Mo₃Co in Pm3̄n by AM05+SOC -> density of states within about 0.4 eV of the Fermi energy 1.180 states/eV per atom, largest on-site spin moment 0.964 μ_B, maximum absolute site-resolved orbital moment m_orb 0.074 μ_B
Al₅InAs₆ in P31m by DFT (r2SCAN) -> reciprocal of the direction-averaged inverse hole effective mass 0.298 m0, G_H 40.83 GPa, VRH Young's modulus 103.2 GPa, energy relative to the composition-weighted average of InAs and AlAs in their P63mc forms 2.640 meV atom⁻¹, Poisson's ratio (Voigt–Reuss–Hill average) 0.263, empirically estimated Vickers hardness 6.166 GPa
MnPdP in P4/nmm by PBEsol+DMFT -> largest screened d-shell local moment in the paramagnetic phase 1.721 μ_B, largest instantaneous d-shell magnetic moment 2.473 μ_B
(010) CdZn₃S₃Se surface in Cm, 7.8 Å thick layer by hybrid DFT (HSE06) -> average nearest-neighbor distance ⟨d_NN⟩ 2.330 Å, separation of the film's two opposite outermost atomic planes 6.394 Å, minimum atomic pair distance r_min 2.257 Å
(110) ordered LaP₀.₂Sb₀.₈ surface in I4/mmm, 12.7 Å thick layer by DFT (r2SCAN) -> average nearest-neighbor distance ⟨d_NN⟩ 3.126 Å, separation of the film's two opposite outermost atomic planes 9.909 Å, minimum atomic pair distance r_min 2.911 Å
(001) Ca₂LaSbO₆ surface in P2₁/c, 8.2 Å thick layer by DFT (r2SCAN) (remark: doubtful: the cells may differ in a second way, such as a distortion that only some of them made, so their differences needn't come from the stated change) -> γ_surf 1.23 J/m²
FeCr2Se4 in C2/m by PBEsol+DMFT -> largest screened d-shell local moment in the paramagnetic phase 3.237 μ_B, largest instantaneous d-shell magnetic moment 3.464 μ_B
(001) YRuSn₂ surface in Cmcm, 11.0 Å thick layer by DFT (PBEsol) -> workfunction 4.06 eV
YNi₂Zn₃ in P6/mmm, neutral antisite Zn on the Y sublattice, 36-atom host supercell by hybrid DFT (HSE06) -> density of states within about 0.4 eV of the Fermi energy 0.451 states/eV per atom
ilmenite CdSnO₃ in R3̄ by HISS -> computed widest band gap in the vicinity of the Fermi level 3.807 eV, computed energy separation between the highest filled and lowest empty states 3.807 eV; vs measured: band gap 3.07 eV (ilmenite)
AgGaSe₂ in P4̄m2, Zn substituting for Ga, 1 in every 8 substituted by DFT (LDA) (remark: doubtful: it includes the strain energy of another functional's geometry) -> substitution energy E_sub 0.45 eV
Al₂SiSe in I4̄2d, P substituting for Si, 1 in every 8 substituted by DFT (r2SCAN) -> unit-cell parameter a 5.711 Å, c 11.37 Å, avg. dopant–NN distance (4 neighbors) 2.387 Å, lattice volume change on a per-atom basis -1.133 %